First-principles data

## Mg12 Nd1 in I4/mmm
r2SCAN results
superconducting critical temperature T_c at μ* = 0.10 without 4f magnetic moments: 0.00 K
superconducting critical temperature T_c at μ* = 0.16 without 4f magnetic moments: 0.00 K

## Rh1 Sn1 Tb1 in P6̄2m
r2SCAN results
superconducting critical temperature T_c at μ* = 0.10 without 4f magnetic moments: 2.1 K
superconducting critical temperature T_c at μ* = 0.16 without 4f magnetic moments: 0.99 K